First-principles data

Crystal; Space group; System; Theory; Remark; Result
reaction Ir(cod)* + O* → Ir* + cyclo[CH(O)CH2CH2CHCHCH2CH2CH]* on Ir(111); -; cod: 1,5-cyclooctadiene; RPBE//rev-vdW-DF2; this method puts whole depositions too far uphill; reaction energy for separately adsorbed reactants and products 2.51 eV
splitting of chemisorbed or physisorbed Al(C2H5)3I into Al(C2H5)2I* + C2H5* on aluminum-terminated θ-CuAl2(001); -; -; RPBE//rev-vdW-DF2; this method puts whole depositions too far uphill; reaction energy for separately adsorbed reactants and products -0.49 eV
HfN; Fm-3m, #225; Mn diffusing by the vacancy mechanism, Hf-site species + V_Hf pair, chemical-potential range cut off by elemental precipitation or spontaneous vacancies, stability against other compounds not imposed; PBEsol on r2SCAN geometries; "the same calculation in r2SCAN missed its lab check; diffusion in real samples may be far faster"; "Q with thermal equilibrium vacancies (Hf-rich limit) 5.31 eV; Q with thermal equilibrium vacancies (N-rich limit) 3.41 eV"
an isolated pair of neutral S and Ru atoms; -; lowest electronic state found; scalar-relativistic r2SCAN; -; "highest occupied molecular orbital (HOMO) energy at r = 0.25 Å -5.65 eV; highest occupied molecular orbital (HOMO) energy at r = 0.3 Å -5.83 eV; highest occupied molecular orbital (HOMO) energy at r = 0.35 Å -5.30 eV; highest occupied molecular orbital (HOMO) energy at r = 0.4 Å -5.25 eV; highest occupied molecular orbital (HOMO) energy at r = 0.45 Å -5.06 eV; highest occupied molecular orbital (HOMO) energy at r = 0.5 Å -4.79 eV"
surface step CHCHCH2O* + O* → CCHCH2O* + OH* on the (0001) face of cobalt; -; -; harmonic transition-state theory on optB88-vdW//rev-vdW-DF2; the same calculation in rev-vdW-DF2 missed its lab check on barriers; "log10 k_fwd (s⁻¹ per site, unit coverages) at 200 °C 3.4; log10 k_fwd (s⁻¹ per site, unit coverages) at 300 °C 5.1; log10 k_fwd (s⁻¹ per site, unit coverages) at 400 °C 6.3; log10 of the site-normalized backward rate constant in s⁻¹ at unit coverages, 300 °C 5.1"
molecular H2 trapped interstitially in an amorphous In/Ga/Zn oxide, In:Ga:Zn = 1:3:2; -; mean across sites adjacent to voids; DD-PBE0 + transition-state theory with r2SCAN prefactors; "a learned potential made the glass; not checked against measurements"; "log10 of the rate per second for H2 converting to one H on a metal site and a hydroxyl, lowest-barrier path, charge 0, at 100 °C 2.0; log10 of the rate per second for H2 converting to one H on a metal site and a hydroxyl, lowest-barrier path, charge 0, at 250 °C 4.8; log10 of the rate per second for H2 converting to one H on a metal site and a hydroxyl, lowest-barrier path, charge 0, at 400 °C 6.4"
gas-phase dissociative ionization e⁻ + ZrCl3(SMe) → ZrCl2(SMe)⁺ + Cl + 2 e⁻; -; -; B2GP-PLYP-D3(BJ)//ωB97X-D3(BJ); not checked against measurements; 0 K thermochemical limit for the reaction 12.22 eV
gas-phase reaction AlMeCl2 + NH3 → AlCl2(NH2) + CH4; -; -; PBE0-D3(BJ); -; "imaginary frequency of the transition state (absolute value) 1432 cm^-1; internuclear distance of the partially broken N-H bond in the activated complex 1.368 angstrom; internuclear distance of the partially broken Al-C bond in the activated complex 2.125 angstrom; TS C-H bond distance (bond being made) 1.410 angstrom; TS Al-N bond distance (bond being made) 1.872 angstrom"
a-Ga-Zn-O (cation ratio Ga:Zn = 2:1); -; "Ga atom (bonded to 4 O; 3.52 Å from the defect) at interstitial H (charge +1; as a hydroxyl; nearest metals Ga at 2.4 Å, Zn at 2.5 Å, Ga at 2.7 Å, Ga at 2.8 Å and Zn at 2.8 Å)"; DFT (r2SCAN); "not checked against measurements; a learned potential made the glass; without the cell's charged background, about 0.2 eV higher per unit of positive charge; with the core hole its sign may differ"; "initial-state ΔBE(Ga 1s) vs. the Ga mean in the defect-free film 0.29 eV; ΔEB(Ga 1s, initial state) with respect to the same site in the defect-free cell 0.08 eV"
H3PO4-mediated aqueous Si–O bond hydrolysis in the Si(NH2)(OH)2-OSiH3 cluster model of SiO_xN_y; -; 3 added explicit waters, c(etchant) = 1 mol/L, along the associative path; B3LYP-D4/C-PCM; "this method missed its lab check; probably overstates the barrier, as another protonated group would leave first"; increase in Gibbs energy at 25 °C across the pair of points setting the barrier in ωB97M-V 52.1 kJ mol⁻¹
polycrystalline NiAl (CsCl structure) interconnect line with a 1 nm insulating liner; -; trench twice as deep as wide, 295 K, diffuse walls, no grain boundaries; PBEsol + a Boltzmann-Landauer line model; "not checked against measurements; some of the line model's inputs missed their lab checks"; interconnect line resistance per unit length, trench width 12 nm 485 Ω/μm
Si–H bond-breaking reaction between the F⁻ anion and SiF3-H with water as solvent; -; 3 added explicit waters, c(etchant) = 1 mol/L, along the associative path; LC-ωPBE-D3(BJ)/SMD//B3LYP-D4; this method missed its lab check; "relative Gibbs energy of the pre-reactive complex (25 °C, separated reactants as zero) 31.7 kJ mol⁻¹; ΔG(INT1, adduct) at 25 °C relative to separated reactants -27.9 kJ mol⁻¹; free energy of the second transition state (formation of the Si–O bond) relative to the isolated reactants at 25 °C -8.5 kJ mol⁻¹; G(INT2, adduct) − G(separated reactants) at 25 °C -14.7 kJ mol⁻¹; Gibbs energy of the third transition state relative to the separated reactants (Si-H breaks and 3 H transfers, 25 °C) 43.3 kJ/mol; product-complex free energy at 25 °C, referenced to the free reactants -111.5 kJ mol⁻¹"